Calculations on Cl2/H(1 ML, fcc)/Ru(0001) (coverage 0.99 × 10¹⁴ cm⁻², molecular state) with r2SCAN+rVV10 (remark: at best metastable, as a reacted form is lower in r2SCAN+rVV10) yield a shortest nonbonded Cl···Ru distance between adsorbate Cl and surface Ru of 3.33 Å and a maximum change in Cl–Cl bond length upon adsorption of 0.057 Å.
With r2SCAN, we obtain for Al on Zr's site next to interstitial H in HfZrO4 (space group Pc) (polar orthorhombic phase, Hf and Zr in alternate (001) planes, charge -2) a Bader charge of one O atom 1.4 Å from the defect center of -1.41 e, a Bader charge of one O atom 1.7 Å from the defect center of -1.43 e, a Bader charge of one O atom 2.3 Å from the defect center of -1.28 e, a Bader charge of one O atom 2.4 Å from the defect center of -1.29 e, a Bader charge of one Zr atom 2.5 Å from the defect center of 2.62 e and a Bader charge of one Hf atom 2.6 Å from the defect center of 2.58 e.
Calculations on the reaction Si-H* + HfI4 → Si-I* + HfHI3 on 2×1-reconstructed Si(100) with both atoms of each dimer terminated by one H apiece (1.18 nm² surface unit cell) with rev-vdW-DF2//r2SCAN+rVV10 (remark: not checked against measurements) yield a reaction energy from the separated reactants to the adsorbed products of 0.12 eV, an energy of the separated products relative to the separated reactants of 0.94 eV and a desorption energy E_des of the gas-phase product of 0.82 eV.
Calculations on the reaction CF3C(O)2CC(CF3)O* → CF3C(O)CC(CF3)O* + O* on Rh(211) with optB88-vdW//rev-vdW-DF2 (remark: not checked against measurements) yield an energy of reaction with all species adsorbed separately of -0.60 eV.